Computed values

r2SCAN+rVV10 run on Pb₃Si₁₃ in R3m, at 6 GPa finished: calculated VBM–CBM gap = 0.0 eV
r2SCAN run on HfSn2SiO8 in Pmmn finished: calculated VBM–CBM gap = 2.6 eV